First-principles data

According to r2SCAN+rVV10, C28H26FeN4O18 (space group P-1) has a nearest neighbours (H–O) of 0.98 Å, a nearest neighbours (N–H) of 1.05 Å, a nearest neighbours (H–C) of 1.08 Å, a nearest neighbours (C–O) of 1.22 Å, a nearest neighbours (C–C) of 1.37 Å and a nearest neighbours (Fe–O) of 2.01 Å.
According to r2SCAN shifted to the HSE06 gap, Ga1 Na3 O8 P2 (space group P-1) has an onset of direct absorption at 1 per μm of 7.10 eV, a calculated onset above band gap of 0.89 eV, an onset of direct absorption at 10 per μm of 7.85 eV, a direct absorption at 589 nm of 0.00 per μm and an efficiency of an ideal solar cell 0.5 μm thick by direct absorption of 0.0 %.
According to HSE, Cl6 Cs2 Np1 Rb1 (space group P21/c) has a calculated band gap of 3.82 eV.
At the r²SCAN level, Os1 Si3 Th1 (space group I4mm) shows an elastic constant (C11) of 257 GPa, an elastic constant (C12) of 69.7 GPa, an elastic constant (C13) of 92.8 GPa, an elastic constant (C33) of 249 GPa, an elastic constant (C44) of 65.2 GPa and an elastic constant (C66) of 77.3 GPa.
At the r²SCAN level, Ga3 Ir4 Y2 Zn1 (space group P-4m2) shows a resistivity times mean free path along worst axis of 26.9 ×10⁻¹⁶ Ω m².
At the r²SCAN level, Co1 Ir3 (space group I4/mmm) shows a resistivity times mean free path along worst axis of 8.38 ×10⁻¹⁶ Ω m² and a spin polarisation of current of -15 %.
According to r2SCAN+rVV10, Cl8 Cs3 Na1 Rb4 (space group R-3m) has a volume of 36.1 Å³/atom.
According to r²SCAN, Al2 Ba1 Zn3 (space group Cmcm) has a nearest neighbours (Zn–Zn) of 2.58 Å, a nearest neighbours (Zn–Al) of 2.59 Å and a nearest neighbours (Ba–Zn) of 3.43 Å.
According to r2SCAN+rVV10, Sr3Th2ZrAs6 (space group C2/m) has an energy above hull of 22 meV/atom, a cohesive energy of 5.09 eV/atom, a density of 6.31 g/cm³ and a formation energy with spin-orbit coupling of -1.519 eV/atom.
At the r²SCAN level, Cu1 Ge4 Hf1 Zr1 (space group Cmcm) shows an interband ε2 (0.5 eV) of 38, an interband ε2 (0.75 eV) of 38, an interband ε2 (1 eV) of 44, an interband ε2 (1.25 eV) of 34, an interband ε2 (1.5 eV) of 31 and an interband ε2 (2 eV) of 27.
According to r2SCAN + spin-orbit coupling, Ca4Sb2S (space group I-42d) has a valence spin splitting of 0.00 meV and a conduction spin splitting of 0.00 meV.
According to r²SCAN, Ba2 Pd4 Sb1 Sn3 (space group P-4m2) has a plasma frequency of 3.80 eV, a rms Fermi velocity of 5.10 ×10⁵ m/s, a resistivity times mean free path of 19.2 ×10⁻¹⁶ Ω m², a lowest plasma frequency of 2.31 eV, a highest plasma frequency of 4.35 eV and a resistivity times mean free path along best axis of 14.4 ×10⁻¹⁶ Ω m².
According to HSE, Mg1 N3 Ta2 (space group P63/mcm) has a calculated least direct gap of 0.16 eV and a calculated band gap with spin-orbit coupling of 0.00 eV.
At the r²SCAN level, Al12 Rh4 Sr3 (space group P63/mmc) shows a unscreened plasma energy of free electrons of 2.10 eV, a least unscreened plasma energy over polarisations of 1.46 eV, a lowest plasmon of 15.06 eV, a sunlight absorbed by an opaque piece of 48 %, a daylight through a 10 nm film of 24 % and a width of hyperbolic range of 0.00 eV.
According to r²SCAN, Ca2Mg3Cu2Ga (space group Cm) has a permittivity at 633 nm (ε1) of -14 and a permittivity at 633 nm (ε2) of 15.
According to r2SCAN+rVV10, Ba1 Ge1 O1 Sr2 (space group P4/mmm) has a colour CIELAB (L*) of 67, a colour CIELAB (a*) of 0.00, a colour CIELAB (b*) of -1 and a colour CIELAB (C*) of 1.